DFT results

AlYPb2S5 (space group No. 36) by r²SCAN -> lead 6s occupation number per atom 1.9, mean energy of the filled lead 6s states measured from the valence band edge -6.80 eV, lead 6p occupation number per atom 1.4, yttrium 4d occupation number per atom 1.7, aluminum 3p occupation number per atom 1.6, sulfur 3p occupation number per atom 4.7
Ga4Zn3AgLa2 (space group No. 115) by r²SCAN -> lanthanum 5d occupation number per atom 2.3, occupied La 5d band centre relative to EF -2.18 eV, lanthanum 4f occupation number per atom 0.2, occupied La 4f band centre relative to EF -1.55 eV, silver 4d occupation number per atom 9.7, occupied Ag 4d band centre relative to EF -5.18 eV
AlY2Sb (space group No. 38) by r2SCAN+rVV10 -> yttrium 4d occupation number per atom 2.2, occupied Y 4d band centre relative to EF -1.90 eV, aluminum 3p occupation number per atom 2.3, occupied Al 3p band centre relative to EF -2.30 eV, antimony 5s occupation number per atom 1.4, occupied Sb 5s band centre relative to EF -10.37 eV
Pt3MnLa2Ge4 (space group No. 115) by r²SCAN -> platinum 5d occupation number per atom 8.9, occupied Pt 5d band centre relative to EF -3.90 eV, germanium 4s occupation number per atom 1.4, occupied Ge 4s band centre relative to EF -9.01 eV, germanium 4p occupation number per atom 2.9, occupied Ge 4p band centre relative to EF -3.45 eV
PuCe2Br8 (space group No. 12) by r2SCAN+rVV10 -> bromine 4p occupation number per atom 5.3, occupied Br 4p band centre relative to EF -4.56 eV
Cu2IrY2 (space group No. 12) by r²SCAN -> yttrium 4d occupation number per atom 2.1, occupied Y 4d band centre relative to EF -2.37 eV, iridium 5d occupation number per atom 8.3, occupied Ir 5d band centre relative to EF -2.56 eV, copper 3d occupation number per atom 9.7, occupied Cu 3d band centre relative to EF -3.12 eV
Rb2CsBr3 (space group No. 164) by r2SCAN+rVV10 -> cesium 5p occupation number per atom 6.0, mean energy of the filled cesium 5p states measured from the valence band edge -6.30 eV, rubidium 4p occupation number per atom 6.0, mean energy of the filled rubidium 4p states measured from the valence band edge -8.69 eV, bromine 4p occupation number per atom 5.8, mean energy of the filled bromine 4p states measured from the valence band edge -0.34 eV
NiCuSe3 (space group No. 12) by r²SCAN -> copper 3d occupation number per atom 9.6, occupied Cu 3d band centre relative to EF -3.02 eV, nickel 3d occupation number per atom 8.6, occupied Ni 3d band centre relative to EF -2.77 eV, selenium 4p occupation number per atom 4.4, occupied Se 4p band centre relative to EF -3.54 eV
Rb2Cu2GeCl6 (space group C2/m) by r2SCAN+rVV10 -> germanium 4p occupation number per atom 1.5, chlorine 3p occupation number per atom 5.6, mean energy of the filled chlorine 3p states measured from the valence band edge -3.73 eV
Ag5TeS6 (space group No. 12) by r²SCAN -> silver 4d occupation number per atom 9.7, occupied Ag 4d band centre relative to EF -3.87 eV, tellurium 5s occupation number per atom 1.9, occupied Te 5s band centre relative to EF -11.89 eV, tellurium 5p occupation number per atom 3.0, sulfur 3p occupation number per atom 4.7
SnFe2MnC (space group No. 12) by r²SCAN -> tin 5p occupation number per atom 3.1, occupied Sn 5p band centre relative to EF -4.09 eV, carbon 2p occupation number per atom 3.6, occupied C 2p band centre relative to EF -5.06 eV
GaV4Ti (space group No. 65) by r²SCAN -> titanium 3d occupation number per atom 2.9, occupied Ti 3d band centre relative to EF -1.54 eV, vanadium 3d occupation number per atom 3.9, occupied V 3d band centre relative to EF -1.45 eV, gallium 4s occupation number per atom 1.2, occupied Ga 4s band centre relative to EF -7.09 eV
Ir4NiY2Ge3 (space group No. 115) by r²SCAN -> germanium 4s occupation number per atom 1.4, occupied Ge 4s band centre relative to EF -9.88 eV, germanium 4p occupation number per atom 2.9, occupied Ge 4p band centre relative to EF -4.37 eV
Sc4FeRu (space group P4/mmm) by r²SCAN -> scandium 3d occupation number per atom 1.8, occupied Sc 3d band centre relative to EF -1.60 eV, iron 3d occupation number per atom 6.9, occupied Fe 3d band centre relative to EF -1.65 eV, ruthenium 4d occupation number per atom 7.5, occupied Ru 4d band centre relative to EF -2.37 eV
cadmium tetrahydroborate (Cd(BH4)2) (space group No. 102) by r²SCAN -> cadmium 4d occupation number per atom 10, mean energy of the filled cadmium 4d states measured from the valence band edge -6.43 eV, boron 2p occupation number per atom 2.9, mean energy of the filled boron 2p states measured from the valence band edge -1.29 eV, hydrogen 1s occupation number per atom 1.0, mean energy of the filled hydrogen 1s states measured from the valence band edge -2.72 eV
C16H12BrFO2S (space group No. 2) by r2SCAN+rVV10 -> sulfur 3p occupation number per atom 2.7, mean energy of the filled sulfur 3p states measured from the valence band edge -5.04 eV, bromine 4p occupation number per atom 5.0, mean energy of the filled bromine 4p states measured from the valence band edge -2.61 eV, fluorine 2p occupation number per atom 5.2, mean energy of the filled fluorine 2p states measured from the valence band edge -5.83 eV